DFT results

Task: estimate the HSE06 result for a V_In× center (site 2 of 4) in ordered In₀.₈Al₀.₂P₀.₄As₀.₆ [#1] (30-site supercell).
Answer: theoretical E_gap (HOMO-LUMO) 0.000 eV and highest spin magnetic moment among all atomic sites 0.343 Bohr magnetons

Task: estimate the HISS result for a Cr_Li× center in a sheet of LiCrBr₄ (36-site supercell) (remark: doubtful).
Answer: ionisation energy 6.09 eV